At the r²SCAN level, Cu3Au2Ga2 [C2/m] shows a field gradient Vzz (Au) of 10.0 ×10²¹ V/m², a field gradient's asymmetry (Au) of 0.69, a quadrupole coupling size (Au) of 133 MHz and a highest NQR line (Au) of 71.4 MHz.

At the r²SCAN level, Sr4Pt4Si [P42/n] shows a field gradient Vzz (Pt) of -23.9 ×10²¹ V/m² and a field gradient's asymmetry (Pt) of 0.60.

According to r2SCAN+rVV10, Rb2AgAuBr6 [I4/mmm] has a field gradient Vzz (Au) of -2.80 ×10²¹ V/m², a field gradient's asymmetry (Au) of 0.00, a quadrupole coupling size (Au) of 37.0 MHz and a highest NQR line (Au) of 18.5 MHz.

At the r²SCAN level, La2IrGa2 [C2/m] shows a field gradient Vzz (Ir) of -36.9 ×10²¹ V/m², a field gradient's asymmetry (Ir) of 0.68, a quadrupole coupling size (Ir) of 728 MHz and a highest NQR line (Ir) of 391 MHz.

At the r²SCAN level, SrCoIrP2 [I-4m2] shows a field gradient Vzz (Ir) of 4.77 ×10²¹ V/m², a field gradient's asymmetry (Ir) of 0.00, a quadrupole coupling size (Ir) of 94.2 MHz and a highest NQR line (Ir) of 47.1 MHz.

According to r2SCAN+rVV10, MgHg2Br6 [C2/m] has a field gradient Vzz (Hg) of -37.7 ×10²¹ V/m² and a field gradient's asymmetry (Hg) of 0.21.

According to r²SCAN, LaRhPtIn [P-6m2] has a field gradient Vzz (Pt) of 6.69 ×10²¹ V/m² and a field gradient's asymmetry (Pt) of 0.00.

According to r²SCAN, Ti2Pt2In [P42/mnm] has a field gradient Vzz (Pt) of -11.6 ×10²¹ V/m² and a field gradient's asymmetry (Pt) of 0.14.

At the r²SCAN level, La2Ir2Zn3 [C2/m] shows a field gradient Vzz (Ir) of 36.5 ×10²¹ V/m² and a field gradient's asymmetry (Ir) of 0.66.

According to r²SCAN, YCuAu [Cmcm] has a field gradient Vzz (Au) of -18.1 ×10²¹ V/m², a field gradient's asymmetry (Au) of 0.01, a quadrupole coupling size (Au) of 239 MHz and a highest NQR line (Au) of 120 MHz.

At the r²SCAN level, RhPdPt2 [P4/mmm] shows a field gradient Vzz (Rh) of 0.38 ×10²¹ V/m², a field gradient Vzz (Pd) of -0.07 ×10²¹ V/m², a quadrupole coupling size (Pd) of 1.11 MHz and a highest NQR line (Pd) of 0.333 MHz.

According to r²SCAN, IrPt2Cu [Cmmm] has a field gradient Vzz (Ir) of 6.68 ×10²¹ V/m², a field gradient's asymmetry (Ir) of 0.14, a quadrupole coupling size (Ir) of 132 MHz, a highest NQR line (Ir) of 66.1 MHz, a field gradient Vzz (Pt) of 2.84 ×10²¹ V/m² and a field gradient's asymmetry (Pt) of 0.65.

At the r²SCAN level, Ce2Ir2Pb [P4/mbm] shows a field gradient Vzz (Ir) of 26.8 ×10²¹ V/m², a field gradient's asymmetry (Ir) of 0.34, a quadrupole coupling size (Ir) of 528 MHz and a highest NQR line (Ir) of 269 MHz.

According to r²SCAN, Sc3AuGa5 [P-62m] has a field gradient Vzz (Au) of -0.89 ×10²¹ V/m² and a field gradient's asymmetry (Au) of 0.00.

According to r²SCAN, NbNiIrAl [I-4m2] has a field gradient Vzz (Ir) of -7.15 ×10²¹ V/m², a field gradient's asymmetry (Ir) of 0.00, a quadrupole coupling size (Ir) of 141 MHz and a highest NQR line (Ir) of 70.6 MHz.

At the r2SCAN+rVV10 level, K4HgP2 [R-3m] shows a field gradient Vzz (Hg) of -77.0 ×10²¹ V/m², a field gradient's asymmetry (Hg) of 0.00, a quadrupole coupling size (Hg) of 721 MHz and a highest NQR line (Hg) of 360 MHz.